Calculated properties

| formula | symmetry | method | colour CIELAB (L*) | colour CIELAB (a*) | colour CIELAB (b*) | colour CIELAB (C*) |
|---|---|---|---|---|---|---|
| Ba3SnN | P6_3/mmc | r2SCAN+rVV10 | 63 | 3 | 4 | 5 |
| Ba3Zn2Sb4 | C2/m | r2SCAN+rVV10 | 72 | -1 | 0.00 | 1 |
| Sr2AgSn3 | Cm | DFT-r2SCAN | 79 | -1 | -2 | 2 |
| Ta2NbIn | P4/mmm | DFT-r2SCAN | 79 | 0.00 | 0.00 | 0.00 |
| Sc5Sn3 | P6_3/mcm | DFT-r2SCAN | 76 | 3 | 2 | 4 |
| CoPd6Au | P4/mmm | DFT-r2SCAN | 86 | 0.00 | 3 | 3 |
| ZrTi2PdN | P4/mmm | DFT-r2SCAN | 76 | -3 | -2 | 4 |
| Tb2NiAs2 | P6_3/mmc | DFT-r2SCAN | 70 | 1 | 4 | 4 |